aminated monoclinic HfO2(001), with 3.8 bridging NH2 and 3.8 bridging OH per nm², C atom (bonded to H and 2 C; one of 3 alike) of intact adsorbed pyridine, coverage 0.95 per nm² by HSE06 ΔSCF on r²SCAN+rVV10 geometries (remark: its lab check passed, but had no case like this; the surface is metastable, as it has a lower form; less sure, as electrons probably drifted into a level that the hole pulls down) => core-level C 1s binding energy (from the vacuum level of the adsorbate-free surface, calibrated to one measured line) 290.39 eV